Calculated properties

## zinc-blende AlN, pressurized to 3 GPa
PBEsol results
mean lattice thermal conductivity at 300 K: 309.5 W/(m K)
mean lattice thermal conductivity at 300 K with a single isotope of each element: 310.1 W/(m K)
expt.: AlN (P63mc) at ambient pressure: thermal conductivity 170 W/(m K) (packaging ceramic)

## Cl6 Hg1 Pt1 (C2/m, no. 12), -1.5% [001] uniaxial strain
MACE-MPA-0+D3(BJ) (machine-learned potential) results
lowest optical phonon at the zone centre (negative if imaginary): 24.01 cm⁻¹